Compound	Case	Theory	Remark	Result
p(2×2)-reconstructed Si(100) slab (initially adsorbate-free, tilted dimers) with Br added at a surface density of 10.2 nm⁻²	recoil ejection of Br from the surface, kick along the outward normal to the Br atom, which has 1 Br-Si bond to the surface and is outermost, 1.18 nm² cell at 0 K, one trajectory after a recoil of 3.014 eV, the departing fragment being the kicked atoms with any ligands that hung on them, less any that have broken away	r2SCAN molecular dynamics	-	out-of-plane kinetic energy of the departing fragment at 21.94 fs 2.48 eV; out-of-plane kinetic energy of the departing fragment at 41.2 fs 1.72 eV; out-of-plane kinetic energy of the departing fragment at 72.99 fs 0.84 eV; out-of-plane kinetic energy of the departing fragment at 112.74 fs 0.35 eV; out-of-plane kinetic energy of the departing fragment at 220.06 fs 0.21 eV; out-of-plane kinetic energy of the departing fragment at 295.57 fs 0.15 eV
initially bare amorphous InGaZnO4, then with 12.0 HCl per nm² added	recoil ejection of Ga(OH2) from the surface, 20.41 eV kick of the Ga(OH2) group as a whole away from the surface along its normal, attached through 4 Ga-O bonds, Ga 6.90 Å below the topmost atom, 1.16 nm² cell at 0 K, one trajectory, fragment = kicked atoms with any co-departing ligands, minus dropped ones	r2SCAN molecular dynamics	may be off, as the trajectory didn't conserve energy well; a learned potential made the glass	out-of-plane kinetic energy of the departing fragment at 194.66 fs 5.67 eV; out-of-plane kinetic energy of the departing fragment at 209.63 fs 4.40 eV; out-of-plane kinetic energy of the departing fragment at 227.03 fs 3.84 eV; out-of-plane kinetic energy of the departing fragment at 244.05 fs 3.60 eV; out-of-plane kinetic energy of the departing fragment at 261.06 fs 3.29 eV